{"compound": "wurtzite AlN", "system": "complex of Be substituting for Al and Sc substituting for Al (Be_Al–Sc_Al), charge +1, spin 1, about C1 symmetry, nucleus: N with 3 Al at 1.89 Å, with the most spin", "method": "r2SCAN on HSE06 geometries", "e²Qq/h (¹⁴N) [MHz]": 5.47, "site spin magnetisation (Voronoi-cell integration) [electrons]": 0.727}